a-HfO2 (6.7 OH/nm²), reaction O-H* + HfCl4 → O-HfCl3* + HCl at a full inhibitor layer of pinacolborane (bound by HBpin + H* → BC6H12O2* + H2; 3.3 per nm²), 1.19 nm² cell, gas at 10 Pa | transition-state theory on optB88-vdW//r²SCAN+rVV10 (remark: not checked against measurements; from a constrained structure, not a true saddle; one patch of a glass that a learned potential made; the true top may be higher; with estimated vibrations) | log10(k/s⁻¹) from the adsorbed state at 250 °C -7.8
molybdenum (110) surface with an ordered (2×1) oxygen adlayer in three-fold hollows at half-monolayer coverage, reaction Hf(NMe2)4 → HfC6H18N3* + C2H6N* (Hf(NMe2)4 = tetrakis(dimethylamido)hafnium) at a full inhibitor layer of aniline (bound by aniline → C6H6N* + ½ H2; 3.9 per nm²), less one molecule per cell,, 1.82 nm² cell, gas at 10 Pa | transition-state theory on optB88-vdW//r²SCAN+rVV10 (remark: not checked against measurements; from a constrained structure, not a true saddle; the inhibitors move aside, over an unknown barrier; the top may be a constrained point on the way into the layer; with estimated vibrations) | log10(k/s⁻¹) from the adsorbed state at 250 °C -12.0
amorphous SiO2 with 4.1 F per nm², reaction F* + MoOCl4 → MoOFCl4* (bound by one of its O in the place of that F), 1.45 nm² cell, gas at 10 Pa | transition-state theory on rev-vdW-DF2//r²SCAN+rVV10 (remark: this method missed its lab check on sticking probabilities; one patch of a glass that a learned potential made; the slab has a lower form; with estimated vibrations) | log10(k/s⁻¹) from the adsorbed state at 250 °C -0.9
clean W(110) surface, reaction Hf(MeCp)2Me2 → Hf(MeCp)Me2* + MeCp* (Hf(MeCp)2Me2 = dimethylbis(methylcyclopentadienyl)hafnium) at a full inhibitor layer of butanethiol (bound by BuSH → C4H9S* + ½ H2; 6.1 per nm²), 1.48 nm² cell, gas at 10 Pa | transition-state theory on rev-vdW-DF2//r²SCAN+rVV10 (remark: not checked against measurements; a structure isn't fully relaxed; a surface atom is drawn up, over an unknown barrier; from a constrained structure, not a true saddle; its electronic state is in doubt; the inhibitors move aside, over an unknown barrier; the top may be a constrained point on the way into the layer; with estimated vibrations) | log10(k/s⁻¹) from the adsorbed state at 250 °C -79.7
bare Cu(111), reaction Ru(tmm)(CO)3 → Ru(tmm)(CO)2* + CO* (Ru(tmm)(CO)3 = tricarbonyl(trimethylenemethane)ruthenium) at a full inhibitor layer of CF3COOH (bound by CF3COOH → C2O2F3* + ½ H2; 6.1 per nm²), 1.48 nm² cell, gas at 10 Pa | transition-state theory on rev-vdW-DF2//r²SCAN+rVV10 (remark: not checked against measurements; a surface atom is drawn up, over an unknown barrier; an unconfirmed saddle; with estimated vibrations) | log10(k/s⁻¹) from the adsorbed state at 250 °C -6.9
clean Ru(0001) surface, reaction [C4H9S]* + SiH2(NEt2)2 → NEt2* + [C4H9S]SiH2(NEt2) (SiH2(NEt2)2 = bis(diethylamino)silane) at a full inhibitor layer of butanethiol (bound by BuSH → C4H9S* + ½ H2; 5.7 per nm²), less one molecule per cell,, 1.57 nm² cell, gas at 10 Pa | transition-state theory on optB88-vdW//r²SCAN+rVV10 (remark: not checked against measurements; from a constrained structure, not a true saddle; with estimated vibrations) | log10(k/s⁻¹) from the adsorbed state at 250 °C -25.1
a-Al2O3 (7.2 OH/nm²), reaction [C6H6N]* + GaCl3 → Cl* + [C6H6N]GaCl2 at a full inhibitor layer of aniline (bound by aniline + OH* → C6H6N* + H2O; 4.5 per nm²), 1.11 nm² cell, gas at 10 Pa | transition-state theory on HSE06-D3(BJ)//r²SCAN+rVV10 (remark: not checked against measurements; an unconfirmed saddle; one patch of a glass that a learned potential made; the slab has a lower form; with estimated vibrations) | log10(k/s⁻¹) from the adsorbed state at 250 °C -4.2
bare TiN(100), reaction Ru(cymene)(chd) → Ru(cymene)* + chd* (Ru(cymene)(chd) = (1,3-cyclohexadiene)(p-cymene)ruthenium) at a full inhibitor layer of acetylacetone (enol) (bound by Hacac → C5H7O2* + ½ H2; 3.4 per nm²), 1.78 nm² cell, gas at 10 Pa | transition-state theory on rev-vdW-DF2//r²SCAN+rVV10 (remark: not checked against measurements; a surface atom is drawn up, over an unknown barrier; from a constrained structure, not a true saddle; its electronic state is in doubt; with estimated vibrations) | log10(k/s⁻¹) from the adsorbed state at 250 °C -56.3